Simulation summary

BiSbS₃ [No. 62], neutral Vac_{S} by r²SCAN+rVV10 -> change in total supercell magnetisation on introducing a vacancy 0.00 μ_B
CrZr30TiO15N33 [P1], neutral N vacancy by DFT (r2SCAN) -> change in total supercell magnetisation on introducing a vacancy 3 μ_B
AlPd₄Ni [No. 65], neutral Vac_{Ni} by DFT (r2SCAN) -> change in total supercell magnetisation on introducing a vacancy 1.33 μ_B
Ag₃Rb₂Cs₇As₂I₆ [No. 166], neutral Vac_{I} by r²SCAN+rVV10 -> change in total supercell magnetisation on introducing a vacancy 1 μ_B
MgBAsO₅ [No. 14], neutral Vac_{O} by DFT (r2SCAN) -> change in total supercell magnetisation on introducing a vacancy 0.00 μ_B
NbSr₂TlO₆ [No. 14], neutral Vac_{O} by DFT (r2SCAN) -> change in total supercell magnetisation on introducing a vacancy 0.00 μ_B
Re₃InN₆ [No. 182], neutral Vac_{Re} by DFT (r2SCAN) (remark: unsure) -> change in total supercell magnetisation on introducing a vacancy 0.00 μ_B
BiScO3 [C2/c], neutral O vacancy by DFT (r2SCAN) -> change in total supercell magnetisation on introducing a vacancy 0.00 μ_B
La2AuSb4 [P-4m2], neutral Sb vacancy by DFT (r2SCAN) -> change in total supercell magnetisation on introducing a vacancy 0.00 μ_B
Lu₈O₁₁ [No. 9], neutral Vac_{Lu} by DFT (r2SCAN) -> change in total supercell magnetisation on introducing a vacancy 1 μ_B
Ti₈ScNi₄Mg₃O₂₄ [No. 148], neutral Vac_{O} by DFT (r2SCAN) -> change in total supercell magnetisation on introducing a vacancy 0.00 μ_B
ordered Ta₂.₅Nb₀.₅Ir₂PtAl₂Sb [No. 5], neutral Vac_{Pt} by DFT (r2SCAN) -> change in total supercell magnetisation on introducing a vacancy 0.00 μ_B
Ga₂BaSe₄ [No. 66], neutral Vac_{Ga} by DFT (r2SCAN) -> change in total supercell magnetisation on introducing a vacancy 1 μ_B
ordered In₀.₅Al₀.₅BO₃ [No. 148], neutral Vac_{O} by DFT (r2SCAN) -> change in total supercell magnetisation on introducing a vacancy 0.00 μ_B
AlTi₆C₄ [No. 63], neutral Vac_{Al} by DFT (r2SCAN) -> change in total supercell magnetisation on introducing a vacancy 0.87 μ_B
RuHfLa₂O₆ [No. 14], neutral Vac_{O} by DFT (r2SCAN) -> change in total supercell magnetisation on introducing a vacancy 0.00 μ_B